r2SCAN+rVV10 predicts that N2O on rutile SnO2(110) with a fluorinated surface of 4.7 terminal and 4.7 bridging F per nm² (non-dissociative adsorption, θ = 0.78 nm⁻²) has a shortest adsorbate-surface N(ads)···Sn(surf) contact (non-bonded) of 3.55 Å, a maximum change in N–O bond length upon adsorption of -0.007 Å and a maximum adsorption-induced N–N bond length change of 0.000 Å.